{"compound": "YMgIrPd", "space_group": "F-43m", "method": "r2SCAN meta-GGA", "Y 4d PDOS per atom integrated over occupied states": 2.2, "EF-referenced center of mass of the occupied Y 4d partial DOS [eV]": -2.86, "Ir 5d PDOS per atom integrated over occupied states": 8.4, "EF-referenced center of mass of the occupied Ir 5d partial DOS [eV]": -2.23, "Pd 4d PDOS per atom integrated over occupied states": 9.4, "EF-referenced center of mass of the occupied Pd 4d partial DOS [eV]": -3.28}
{"compound": "MgPt2Au", "space_group": "P4/mmm", "method": "r2SCAN meta-GGA", "Pt 5d PDOS per atom integrated over occupied states": 9.2, "EF-referenced center of mass of the occupied Pt 5d partial DOS [eV]": -2.72, "Au 5d PDOS per atom integrated over occupied states": 9.7, "EF-referenced center of mass of the occupied Au 5d partial DOS [eV]": -4.56}
{"compound": "BaNi4O8", "space_group": "R-3m, no. 166", "method": "r2SCAN+U", "Ba 5p PDOS per atom integrated over occupied states": 5.9, "normalized first moment of the occupied Ba 5p projected density of states about the VBM [eV]": -11.74, "Ni 3d PDOS per atom integrated over occupied states": 8.0, "normalized first moment of the occupied Ni 3d projected density of states about the VBM [eV]": -4.15, "O 2p PDOS per atom integrated over occupied states": 4.9, "normalized first moment of the occupied O 2p projected density of states about the VBM [eV]": -3.83}
{"compound": "Fe2Co", "space_group": "I4/mmm, no. 139", "method": "r2SCAN meta-GGA", "Fe 3d PDOS per atom integrated over occupied states": 6.7, "EF-referenced center of mass of the occupied Fe 3d partial DOS [eV]": -2.98, "Co 3d PDOS per atom integrated over occupied states": 7.8, "EF-referenced center of mass of the occupied Co 3d partial DOS [eV]": -2.84}
{"compound": "Zr3Pd2Cu", "space_group": "P4/mmm", "method": "r2SCAN meta-GGA", "Zr 4d PDOS per atom integrated over occupied states": 3.0, "EF-referenced center of mass of the occupied Zr 4d partial DOS [eV]": -2.24, "Pd 4d PDOS per atom integrated over occupied states": 9.2, "EF-referenced center of mass of the occupied Pd 4d partial DOS [eV]": -3.91, "Cu 3d PDOS per atom integrated over occupied states": 9.6, "EF-referenced center of mass of the occupied Cu 3d partial DOS [eV]": -3.28}
{"compound": "LiMgPO4", "space_group": "Pnma", "method": "r2SCAN meta-GGA", "P 3p PDOS per atom integrated over occupied states": 1.0, "normalized first moment of the occupied P 3p projected density of states about the VBM [eV]": -4.95, "O 2p PDOS per atom integrated over occupied states": 5.2, "normalized first moment of the occupied O 2p projected density of states about the VBM [eV]": -2.63}
{"compound": "Cu2ScTe3", "space_group": "P2_1/m, no. 11", "method": "r2SCAN+rVV10", "Te 5p PDOS per atom integrated over occupied states": 4.5, "EF-referenced center of mass of the occupied Te 5p partial DOS [eV]": -2.50}
{"compound": "Pr2MoTe4O14", "space_group": "P-1, no. 2", "method": "r2SCAN meta-GGA", "Te 5p PDOS per atom integrated over occupied states": 1.9, "normalized first moment of the occupied Te 5p projected density of states about the VBM [eV]": -4.08, "O 2p PDOS per atom integrated over occupied states": 4.9, "normalized first moment of the occupied O 2p projected density of states about the VBM [eV]": -2.41}
{"compound": "Y5Bi", "space_group": "Cmmm, no. 65", "method": "r2SCAN meta-GGA", "Y 4d PDOS per atom integrated over occupied states": 2.1, "EF-referenced center of mass of the occupied Y 4d partial DOS [eV]": -1.13, "Bi 6s PDOS per atom integrated over occupied states": 1.6, "EF-referenced center of mass of the occupied Bi 6s partial DOS [eV]": -11.38, "Bi 6p PDOS per atom integrated over occupied states": 3.8, "EF-referenced center of mass of the occupied Bi 6p partial DOS [eV]": -3.14}
{"compound": "TlCuPO4", "space_group": "C2/c", "method": "r2SCAN+U", "Tl 6s PDOS per atom integrated over occupied states": 1.8, "normalized first moment of the occupied Tl 6s projected density of states about the VBM [eV]": -2.50, "Tl 6p PDOS per atom integrated over occupied states": 0.6, "normalized first moment of the occupied Tl 6p projected density of states about the VBM [eV]": -2.89, "Cu 3d PDOS per atom integrated over occupied states": 9.2, "normalized first moment of the occupied Cu 3d projected density of states about the VBM [eV]": -3.71}
{"compound": "Sc3Cu2Ga", "space_group": "P-3m1", "method": "r2SCAN meta-GGA", "Sc 3d PDOS per atom integrated over occupied states": 1.9, "EF-referenced center of mass of the occupied Sc 3d partial DOS [eV]": -1.92, "Cu 3d PDOS per atom integrated over occupied states": 9.7, "EF-referenced center of mass of the occupied Cu 3d partial DOS [eV]": -3.29, "Ga 4s PDOS per atom integrated over occupied states": 1.3, "EF-referenced center of mass of the occupied Ga 4s partial DOS [eV]": -6.66}
{"compound": "Ni6Ge2Si", "space_group": "P-62m, no. 189", "method": "r2SCAN meta-GGA", "Si 3p PDOS per atom integrated over occupied states": 3.1, "EF-referenced center of mass of the occupied Si 3p partial DOS [eV]": -4.85}
{"compound": "LaMnSb2", "space_group": "P4/nmm", "method": "r2SCAN+rVV10", "La 5d PDOS per atom integrated over occupied states": 2.3, "EF-referenced center of mass of the occupied La 5d partial DOS [eV]": -2.69, "La 4f PDOS per atom integrated over occupied states": 0.2, "EF-referenced center of mass of the occupied La 4f partial DOS [eV]": -1.82, "Mn 3d PDOS per atom integrated over occupied states": 5.5, "EF-referenced center of mass of the occupied Mn 3d partial DOS [eV]": -3.52}
{"compound": "Co3Mn3Sb2O16", "space_group": "P1, no. 1", "method": "r2SCAN+U", "Co 3d PDOS per atom integrated over occupied states": 7.1, "normalized first moment of the occupied Co 3d projected density of states about the VBM [eV]": -2.52, "Mn 3d PDOS per atom integrated over occupied states": 4.8, "normalized first moment of the occupied Mn 3d projected density of states about the VBM [eV]": -3.97, "Sb 5s PDOS per atom integrated over occupied states": 0.7, "normalized first moment of the occupied Sb 5s projected density of states about the VBM [eV]": -8.31}
{"compound": "IrZnGe", "space_group": "P4/nmm, no. 129", "method": "r2SCAN meta-GGA", "Ge 4p PDOS per atom integrated over occupied states": 3.1, "EF-referenced center of mass of the occupied Ge 4p partial DOS [eV]": -4.21}
{"compound": "CaLaPt8B2", "space_group": "P6/mmm", "method": "r2SCAN meta-GGA", "La 5d PDOS per atom integrated over occupied states": 2.0, "EF-referenced center of mass of the occupied La 5d partial DOS [eV]": -3.02, "La 4f PDOS per atom integrated over occupied states": 0.2, "EF-referenced center of mass of the occupied La 4f partial DOS [eV]": -1.97, "Pt 5d PDOS per atom integrated over occupied states": 9.0, "EF-referenced center of mass of the occupied Pt 5d partial DOS [eV]": -3.48}